r2SCAN with HSE06 band edges gives a vacancy on the Bi sublattice in Bi4O7 (space group P-1) (site 2i at 0.48 0.01 0.76, in equilibrium with the phases into which the crystal would decompose) (remark: From another starting structure this defect rearranged the whole cell, so a lower form exists, its energies are upper limits, and its levels may be wrong) a midgap formation energy of 2.77 eV.
r²SCAN predicts that the (1 0 -1) surface plane of SrLa2IrO6 (space group P2_1/c) (outermost layer O, subsurface O and O) has a bulk CBM minus lowest unoccupied surface-state energy of 0.20 eV and a direction-averaged surface stress (tensile positive) of 1.7 N/m.